Calculated properties

With HISS+SOC, we obtain for tetragonal Cs2RuO2Cl4 (100) [I4/mmm, no. 139] (film 10.9 angstroms in thickness) an electron affinity (EA) of 4.7 eV. Calculations on orthorhombic InGa2P2Sb (010) [Imm2, no. 44] (film 8.2 angstroms in thickness) with LDA yield an electron affinity (EA) of 4.3 eV.